Computed values

Cs vacancy in CsLiSO4 (Pnma) was studied in r2SCAN with HSE06 band edges (remark: further charges may be stable; The perfect crystal gains by a distortion that a defect or a carrier set off in another calculation, so it is probably unstable at 0 K, and these numbers are for the undistorted form), where its acceptor level (0/-) above Ev equals 1.71 eV and its acceptor level (0/-) below Ec equals 5.42 eV.
Within r2SCAN with HSE06 band edges, a S dopant on a N site (S_N) in Mg2NF (No. 141) is found to have a donor level (+/0) above Ev of 3.56 eV and a donor level (+/0) below Ec of 0.04 eV.
H at an interstitial site (H_i) in MgSrBaSi2O7 (No. 4) was studied in HSE06 hybrid DFT, where its transition level (+/-) above Ev equals 4.30 eV and its transition level (+/-) below Ec equals 2.00 eV.
Within r2SCAN+rVV10 with HSE06 band edges, a vacant Bi site (Va_Bi) in BiSbTe3 (No. 160) (remark: further charges may be stable) is found to have a transition level (+/3-) above Ev of 0.06 eV and a transition level (+/3-) below Ec of 0.58 eV.
Within HSE06 hybrid DFT, a C dopant on an O site (C_O) in H-type La2Si2O7 (No. 2) (atomic position 2i: 0.3, 0.9, 0.98) (remark: further charges may be stable) is found to have a donor level (+/0) above Ev of 3.26 eV, a donor level (+/0) below Ec of 3.62 eV, an acceptor level (0/-) above Ev of 3.50 eV, an acceptor level (0/-) below Ec of 3.38 eV, a double acceptor level (-/2-) above Ev of 3.86 eV and a double acceptor level (-/2-) below Ec of 3.02 eV.
Within r2SCAN with HSE06 band edges, a vacant S site (Va_S) in silver scandium sulfide (AgScS2) (No. 164) (remark: further charges may be stable) is found to have a transition level (2+/0) above Ev of 0.89 eV and a transition level (2+/0) below Ec of 1.04 eV.
Within HSE06 hybrid DFT, a vacant H site (Va_H) in TlLiHPO3 (No. 5) (remark: further charges may be stable) is found to have a transition level (+/-) above Ev of 3.22 eV, a transition level (+/-) below Ec of 1.92 eV, a transition level (-/3-) above Ev of 4.86 eV and a transition level (-/3-) below Ec of 0.28 eV.
A Ca-on-Ga antisite defect (Ca_Ga) in calcium gallium sulfide (CaGa2S4) (No. 70) (Wyckoff site 32h, x = 0.09, y = 0.3, z = 0.25) was studied in HSE06 hybrid DFT (remark: further charges may be stable), where its acceptor level (0/-) above Ev equals 0.75 eV and its acceptor level (0/-) below Ec equals 3.20 eV.
Within r2SCAN with HSE06 band edges, interstitial Mg in Mg3TeO6 (R-3) (remark: further charges may be stable) is found to have a double donor level (2+/+) above Ev of 4.16 eV, a double donor level (2+/+) below Ec of 0.94 eV, a donor level (+/0) above Ev of 4.16 eV and a donor level (+/0) below Ec of 0.94 eV.
A complex of a vacant As site and an In dopant on a Ga site (Va_As–In_Ga) in zinc-blende GaAs (No. 216) was studied in HSE06 hybrid DFT, where its transition level (+/-) above Ev equals 0.83 eV, its transition level (+/-) below Ec equals 0.51 eV, its double acceptor level (-/2-) above Ev equals 1.30 eV and its double acceptor level (-/2-) below Ec equals 0.04 eV.
A C dopant on a Sb site (C_Sb) in half-Heusler RhZrSb was studied in r2SCAN with HSE06 band edges (remark: further charges may be stable), where its acceptor level (0/-) above Ev equals 0.28 eV and its acceptor level (0/-) below Ec equals 1.26 eV.
A F dopant on a S site (F_S) in Pr3Rb3P4S16 (No. 2) (atomic position 2i: 0.27, 0.08, 0.7) was studied in r2SCAN+rVV10 with HSE06 band edges (remark: 4f levels left out), where its transition level (+/-) above Ev equals 1.65 eV and its transition level (+/-) below Ec equals 1.62 eV.